Simulation summary

We ran r2SCAN+rVV10 on UAsN (I4/mmm) and found that its mean atomic volume is 18 Å^3/atom.
When CaGdBi (P63/mmc) is calculated with PBE, the mean atomic volume is 30 Å^3/atom.
When NaAsTeO₆ (P312, no. 149) is calculated with r2SCAN+rVV10, the mean atomic volume is 12 Å^3/atom.
We ran HSE06 on BiB₂AsO₆ (C2, no. 5) and found that its mean atomic volume is 13 Å^3/atom.
We ran r2SCAN+D4 on P₃H₅F₁₀ (P1, no. 1) and found that its mean atomic volume is 12 Å^3/atom.
When Lu₂CI₂ (P3m1, no. 156) is calculated with r2SCAN+rVV10, the mean atomic volume is 25 Å^3/atom.
We ran r2SCAN on BaY₃H₅ (P4/nmm, no. 129) and found that its mean atomic volume is 18 Å^3/atom.
We ran PBE on DyNi₄P₂ (P4₂/mnm, no. 136) and found that its mean atomic volume is 13 Å^3/atom.